Calculated properties

## InAl2B2As5 in Cm, (010) surface, 3.8 Å film
DFT-HSE06 results
surface energy: 0.53 J/m2

## Rb2MgCl2I2 in I4/mmm, no. 139, (100) surface plane, 7.6-Å-thick slab
mBEEF results
ionization energy: 5.65 eV